DFT results

Task: estimate the DFT (PBEsol) result for wurtzite ZnSe (P63mc).
Answer: lowest zone-centre optic mode frequency (negative when imaginary) 53.29 1/cm

Task: estimate the PET-OMat-S (machine-learned potential) result for Al3Ge2 (P4/mbm).
Answer: lowest zone-centre optic mode frequency (negative when imaginary) 28.33 1/cm

Task: estimate the DFT (PBEsol) result for In3AsSb2 (Imm2) (+2.25% biaxial (001) strain at constant perpendicular cell length).
Answer: lowest zone-centre optic mode frequency (negative when imaginary) 42.64 1/cm

Task: estimate the SevenNet-l3i5 (machine-learned potential) result for Mg4AsBr5 (P-62m).
Answer: lowest zone-centre optic mode frequency (negative when imaginary) 36.75 1/cm